Calculations on Zn₂Ca₃As₄(010) (C2/m) (8.2 Å thick film) with PBEsol yield a surface energy of 0.90 J/m2. With HISS+SOC, we obtain for SnCuRhTi(110) (F-43m) (8.8 Å thick film) (remark: doubtful: it includes the strain energy of another functional's geometry) a surface energy of 1.76 J/m2. Calculations on the (010) surface of V3WRu2 (Cmmm) (12.7 Å film) with r²SCAN yield a surface energy of 3.10 J/m2. With PBEsol, we obtain for RhMg₂Sr(001) (Cmcm) (8.0 Å thick film) a surface energy of 0.82 J/m2. Calculations on ZnYMgCa(110) (F-43m) (7.8 Å thick film) with PBEsol yield a surface energy of 0.88 J/m2. Calculations on RuGdSi(100) (P4/nmm) (4.2 Å thick film) with MACE-MPA-0 (machine-learned potential) yield a surface energy of 1.43 J/m2. With HISS, we obtain for BiAg₅Mg₄(110) (P4/mmm) (9.5 Å thick film) (remark: doubtful: it includes the strain energy of another functional's geometry) a surface energy of 0.70 J/m2. With PET-OMAD-S (machine-learned potential), we obtain for the (11-20) surface of Y3GeTe2 (P-3m1) (8.5 Å film) a surface energy of 1.05 J/m2. With HSE12s, we obtain for Au₅Hf(100) (C2/m) (8.8 Å thick film) (remark: doubtful: it includes the strain energy of another functional's geometry) a surface energy of 1.09 J/m2. With optB88-vdW, we obtain for AlPt₆Y₂(001) (C2/m) (6.0 Å thick film) (remark: doubtful: it includes the strain energy of another functional's geometry) a surface energy of 1.08 J/m2. With r²SCAN, we obtain for InZr₆C(11-20) (R-3) (4.3 Å thick film) a surface energy of 1.70 J/m2. Calculations on Ni₂PdCo(100) (I-4m2) (8.9 Å thick film) with HSE06 (remark: doubtful: it includes the strain energy of another functional's geometry) yield a surface energy of 1.25 J/m2. With HSE12s, we obtain for the (010) surface of Ba2SrAl2As4 (C2/m) (4.2 Å film) (remark: doubtful: it includes the strain energy of another functional's geometry) a surface energy of 0.49 J/m2. Calculations on HfTeH₂(11-20) (R3m) (5.3 Å thick film) with LAK (remark: doubtful: it includes the strain energy of another functional's geometry) yield a surface energy of 0.45 J/m2. Calculations on the (100) surface of GdCoSi3 (I4mm) (8.1 Å film) with BEEF-vdW (remark: doubtful: it includes the strain energy of another functional's geometry) yield a surface energy of 1.34 J/m2. Calculations on AlAg₅(010) (Cmmm) (12.1 Å thick film) with PET-MAD-S 1.6 (machine-learned potential) yield a surface energy of 1.01 J/m2.